r²SCAN+rVV10 predicts that a ferroelectric o-phase (Pca21) Hf₀.₅Zr₀.₅O₂ (001) layer between two grounded Ti-terminated TiN (111) contacts (8 cation planes thick, ordered alloy, rock-salt TiN strained to fit the film, abrupt single-domain model, polarization counted from cubic fluorite, polarized from bottom to top, with one O vacancy between cation planes 6 and 7 from the bottom, on a site that is threefold in the bulk, one per 79 Å², neutral cell, planes counted from the interface that the polarization points away from) (remark: not checked against measurements; the film became distorted at an interface) has a cation ⟨q_Bader⟩ in cation layer 1 of 2.19 e, a cation ⟨q_Bader⟩ in cation layer 2 of 2.67 e, a cation ⟨q_Bader⟩ in cation layer 3 of 2.67 e, a cation ⟨q_Bader⟩ in cation layer 4 of 2.67 e, a cation ⟨q_Bader⟩ in cation layer 5 of 2.67 e and a cation ⟨q_Bader⟩ in cation layer 6 of 2.54 e.
r²SCAN+rVV10 predicts that Ga-doped wurtzite Al₀.₆₇Sc₀.₃₃N with Ga on 16.7% of cation sites ((0001) film, -3% biaxial strain, one Al₂₄Sc₁₆Ga₈N₄₈ SQS) has an effective coordination number of N of 3.8 and an average bond length of N of 1.933 Å.
ωB97M-V//ωB97X-D3(BJ) gives the gas-phase dissociative electron attachment e⁻ + SnH(NMe2) → SnH + NMe2⁻ (remark: not checked against measurements) a 0 K thermochemical limit for the reaction of 2.18 eV.
LDA predicts that polar orthorhombic (Pca21) Hf0.5Zr0.5O2 with Gd on 6.25% of the cation sites and F on 3.12% of the anion sites (stress-free, one quasi-random Hf15Zr15Gd2O62F2 cell, lowest unconstrained path found for polarization reversal in 32 formula units) (remark: not checked against measurements) has a barrier height for polarization switching of 46.0 meV per formula unit.
HSE06-D3(BJ)//r²SCAN+rVV10 gives the reaction O-H* + Ru(EtCp)2 → O-Ru(EtCp)* + EtCpH (Ru(EtCp)2 = bis(ethylcyclopentadienyl)ruthenium) at a full inhibitor layer of butanethiol (bound by BuSH + OH* → C4H9S* + H2O; 3.3 per nm²) on amorphous HfO2 with 6.7 OH per nm² (1.19 nm² cell) (remark: not checked against measurements; one patch of a glass that a learned potential made) a reaction energy to the adsorbed products, relative to the separated reactants of 0.64 eV.
RPBE//rev-vdW-DF2 gives CHNC(CH₃)NC/Ni(111) (remark: the same calculation in rev-vdW-DF2 missed its lab check) an E_f [CH₄(g)/NH₃(g)/H₂(g) reference] of 7.07 eV.
r2SCAN predicts that Pd at the Cu/SiO₂ coincidence phase boundary, (111) plane of Cu against the O-terminated (0001) plane of α-quartz SiO₂ (lowest-energy site, one solute atom per 0.66 nm², 4:1 surface unit cell match, twist angle 0°, SiO₂ strain 2.8% and 2.8%) (remark: an idealized interface, with no sites tried inside the SiO2) has a shortest Pd–Cu interatomic distance involving the solute of 2.51 Å, a shortest Pd–O interatomic distance involving the solute of 3.12 Å, a Bader partial charge of the Pd impurity atom of -0.38 e and a volume of the Voronoi polyhedron around the Pd solute of 13.8 Å3.
rev-vdW-DF2 gives CHC(CF₃)O/Ru(0001) a net atoms-in-molecules (AIM) charge of the adsorbate of -0.90 e, a work function change upon adsorption at one adsorbate per 1.02 nm² of 0.33 eV and a highest adsorbate normal-mode frequency (harmonic approximation) of 2742 1/cm.
rev-vdW-DF2 gives an ordered monolayer of the phosphonic acid C12H27O3P (R-PO(OH)2 → RPO3H* + ½ H2, R = dodecyl) on pristine Mo(110) (molecular coverage 4.77 nm⁻², 1 per periodic cell) (remark: this kind of calculation missed its lab check; such changes were mostly too negative) a Φ_coated − Φ_uncoated of -2.77 eV.
r²SCAN+rVV10 gives anatase TiO2 with 1 Si for Ti in 8 formula units ((001) film at -2% biaxial strain, space group P-42m) (remark: not checked against measurements; its symmetry isn't settled) an average Ti bond length of 1.925 Å, a minimum bond length around Ti of 1.891 Å, an effective coordination number of Ti of 5.8, a largest titanium shift from the ideal position of 0.08 Å, an average Si bond length of 1.788 Å and a minimum bond length around Si of 1.783 Å.
CCSD(T)//ωB97X-D3(BJ) gives dissociative electron capture by gaseous Si(SiCl₃)Cl₂ to give Si(SiCl₃)Cl⁻ and atomic chlorine (remark: not checked against measurements) a 0 K thermochemical limit for the reaction of 1.06 eV.
r2SCAN gives Al-site Be in α-aluminum oxide (R-3c) (charge-state-specific ground-state geometry) (remark: not checked against measurements) a (-/0) CTL above the VBM of 0.55 eV, a rate of change with pressure of E_T − E_V for the (0/-1) level of -3 meV/GPa and a pressure coefficient of E_C − ε(0/-1) of 53 meV/GPa.
r²SCAN+rVV10 predicts that the reaction SiH3Cl(g) → SiH2Cl* + H* (dissociative adsorption) at two neighbouring top atoms (bare Si and bare Si) on otherwise H-covered Si(111) (1.15 nm² cell) (remark: this method missed its lab check on barriers) has a transition-state energy relative to the adsorbed state of 0.09 eV, a TS energy vs. separated reactants of -0.18 eV, a reverse activation energy of 2.35 eV and a ΔE‡_overall, largest rise from any state to a subsequent one of 0.09 eV.
r²SCAN+rVV10 gives the etch step F2(g) → F (on a further Ge and a further Ge) + F (on the site's neighbour Ge), with the surface's Ge-Ge parted (the first reaction of F2 near the Ge-Ge dimer bond of (*Ge)2(*GeF)GeF) on (2×1)-reconstructed Ge(100) surface with each dimer atom capped by a single F (simulation box with 1.28 nm² in-plane area) (remark: not checked against measurements) a reactant adsorption energy (negative if bound) of -0.28 eV and an E(product) − E(separated reactants) of -5.64 eV.
r²SCAN+rVV10//rev-vdW-DF2 predicts that *MoCl₄ + *SiI₃ → *MoCl₃ + *SiClI₃ on Si-terminated tetragonal-phase MoSi₂(112) (remark: this method puts whole depositions too far uphill; an adsorbate has partly split) has a reaction energy with each species adsorbed separately of -1.59 eV.
r2SCAN predicts that off-center B on Ta's site in TaSi2 (P6222) has a ΔV_rel, 243-site supercell of -2.9 Å3, a distance from the point-defect atom to the closest silicon atom of 1.97 Å, a Δr(B), displacement of the defect atom from the site centre of 1.21 Å and a QTAIM charge of the B defect atom of -1.10 e.
PBEsol ΔSCF on r²SCAN+rVV10 geometries predicts that a C atom (bonded to 2 H, C and Al; C-C 1.54 Å, C-Al 1.95 Å) of intact adsorbed AlEt3 on bare a-InGaZnO₄ surface (surface coverage 0.86 nm⁻²) (remark: not checked against measurements; one small patch, and a learned potential made the glass; at best metastable, as a reacted form is lower) has a carbon 1s core-electron binding energy shift (ΔCEBE) from C bonded to 2 H, C and Al in an isolated Al(C₂H₅)₃ molecule of -0.55 eV.
PBEsol ΔSCF on r²SCAN geometries predicts that F on O's site next to interstitial F in bixbyite In2O3 (Ia-3) (charge 0, atom: F with 3 In at 2.16 to 2.37 Å, 1 F at 2.38 Å and 4 O at 2.45 to 2.70 Å, part of the defect) (remark: such values missed their lab check, which had only other elements) has a F 1s XPS chemical shift vs. F on the O site (q = +1) of -1.52 eV.
r²SCAN+rVV10 predicts that Al-doped zinc-blende Ga₀.₇₅Sc₀.₂₅N (8.33% of cations replaced) (0 GPa, Ga₃₂Sc₁₂Al₄N₄₈ quasirandom supercell, single configuration) has a unit-cell parameter a of 4.573 Å.
HISS gives N on O's site in amorphous In-Zn oxide (In:Zn = 1:5) (at an O site originally bonded to Zn at 1.94 Å, Zn at 1.96 Å, Zn at 1.96 Å, Zn at 2.03 Å) (remark: a learned potential made the glass; not checked against measurements, and a related check on crystals missed; a single hole may be bound too weakly; one site in one model) an effective correlation energy U_eff of -0.07 eV.
transition-state theory on r²SCAN+rVV10 predicts that HfCl4 adsorbed on a full inhibitor layer of HCOOH (bound by HCOOH → CHO2* + ½ H2; 7.4 per nm²), less one molecule per cell, on bare W(110) surface (1.48 nm² of surface per supercell) (remark: not checked against measurements; with estimated vibrations) has an Arrhenius activation energy for molecular desorption (250 °C) of 1.90 eV, a log₁₀ of the Arrhenius prefactor for desorption of the intact molecule, in s⁻¹, at 250 °C of 18.3, a log10[k_des,mol (s⁻¹)] at 150 °C of -4.3, a log10[k_des,mol (s⁻¹)] at 250 °C of 0.0 and a log10[k_des,mol (s⁻¹)] at 350 °C of 2.9.
ωB97M-V/SMD//B3LYP-D4 predicts that the attack of H₃PO₄(aq) that breaks the Si–N bond of Si(NH₂)₂F-N(SiH₃)₂ (a cluster representing silicon nitride) (3 added explicit waters, c(etchant) = 1 mol/L, along the associative path) (remark: this method missed its lab check) has a ΔG(INT3, adduct) vs. separated reactants at 25 °C of -57.0 kJ mol⁻¹, a Gibbs free energy change from the separated reactants to the fourth intermediate (an adduct) at 25 °C of -71.0 kJ mol⁻¹, a free energy of TS5 (2 H transfers) relative to isolated reactants at 25 °C of -24.6 kJ mol⁻¹, a G(fifth intermediate, adduct) − G(separated reactants) at 25 °C of -61.6 kJ mol⁻¹, a relative free energy of TS6 (Si-N scission, 25 °C, isolated reactants = 0) of -47.3 kJ mol⁻¹ and a G_rel of the product complex (25 °C, reference: infinitely separated reactants) of -78.0 kJ mol⁻¹.
HSE06//r²SCAN+rVV10 gives the reaction F(g) → F(surface) on 1L-MoS₂ after adsorption of 2.9 F/nm² (periodic surface cell, 1.40 nm² in area) (remark: not checked against measurements; a rebuilt layer, which a real surface needn't reach) a coverage-averaged reaction energy, 0 → this coverage of -1.74 eV.
PW6B95-D3(BJ)//ωB97X-D3(BJ) predicts that the gas-phase oxidative addition RhCp + CH3OH → RhH(CH3O)Cp (remark: the same calculation in ωB97M-V missed its lab check on activation energies) has a transition-state enthalpy relative to the separated reactants at 298 K for the triplet pathway of 41.6 kJ mol⁻¹.